[Co(C₂O₄)(H₂O)₄]+ in water, octahedral, singlet, ligand bound by 2 carboxyl O; ligand, in any protonation state: oxalate by ωB97M-V/SMD//B3LYP-D4 with 12 explicit outer waters -> total intrinsic atomic orbital charge on the outer waters 0.59 e